Calculated properties

When zincblende BePo is calculated with r²SCAN with spin-orbit coupling, the valley splitting of the valence edge in r2SCAN is 0.000 meV.